Calculated properties

* tetragonal PbTeO3, temperature: 300: r²SCAN lattice thermal conductivity κ_L in the c direction at 300 K from the phonon BTE with the r2SCAN functional 0.70 W m-1 K-1